amorphous Si25Ge23Te52 | r2SCAN with HSE06's shift (remark: a learned potential made the glass; this method failed a lab check: Tauc gap, between like materials) | calculated Tauc gap 0.822 eV
amorphous Al-Hf-La-Sc-O (cation ratio Al:Hf:La:Sc = 43:26:17:14) | r2SCAN with HSE06's shift (remark: a learned potential made the glass) | calculated Tauc gap 5.686 eV | refractive index at 633 nm 1.937
amorphous Sb3Se2 | r2SCAN with HSE06's shift (remark: a learned potential made the glass; this method failed a lab check: Tauc gap, between like materials) | calculated Tauc gap 0.397 eV
amorphous Y52Hf48 oxide | r2SCAN with HSE06's shift (remark: a learned potential made the glass) | calculated Tauc gap 5.415 eV | refractive index at 633 nm 2.037